crystal & symmetry & theory & minimum optical phonon frequency ω$_{min}$ at the Γ point (imaginary modes negative) [cm⁻¹] & average electronic part of the relative permittivity & orientationally averaged refractive index in the long-wavelength limit \\
\hline
Al$_3$As$_2$P & I$\bar{4}$m2, no. 119 & PBEsol & 88.22 & 9.150 & 3.025 \\